formula	case	method	remark	log10 of the net rate per site in s⁻¹ at 150 °C, for this reaction in the absence of competing ones	log10 of the net rate per site in s⁻¹ at 250 °C, for this reaction in the absence of competing ones	log10 of the net rate per site in s⁻¹ at 350 °C, for this reaction in the absence of competing ones
OH-terminated amorphous SiO₂ (4.1 OH nm⁻²)	reaction O-H* + RuO4 → O-RuO3(OH)* at a full inhibitor layer of butyltrihydroxysilane (bound by Si(nBu)(OH)3 + H* → SiC4H11O2* + H2O; 2.8 per nm²), less one molecule per cell,, surface cell area 1.45 nm², p = 10 Pa	transition-state theory on HSE06-D3(BJ)//r2SCAN+rVV10	not checked against measurements; one patch of a glass that a learned potential made; the product can fall back, so it assumes a further step that takes 1 s; the slab has a lower form; with estimated vibrations	-20.0	-18.5	-17.5